DFT results

EAM (force field) run on Fe3Ta2Zr in P4/mmm, +1.2% biaxial strain in the (001) plane finished: energy relative to the unstrained cell = 1.452 meV/atom, mean in-plane stress, positive in tension = 1.440 GPa
GGA-PBEsol run on Al3Ag4 in I4mm, +1.2% biaxial strain in the (001) plane finished: energy relative to the unstrained cell = 1.727 meV/atom, mean in-plane stress, positive in tension = 1.009 GPa
PET-OMat-S (machine-learned potential) run on Hf2Si (dihafnium silicide) in I4/mcm, -3% uniaxial strain along [100] finished: energy relative to the unstrained cell = 10.58 meV/atom, uniaxial stress, positive in tension = -5.992 GPa
r²SCAN run on NiCoCaGe2 in I-4m2, -3% biaxial strain in the (001) plane (remark: doubtful) finished: energy relative to the unstrained cell = 15.40 meV/atom, mean in-plane stress, positive in tension = -5.000 GPa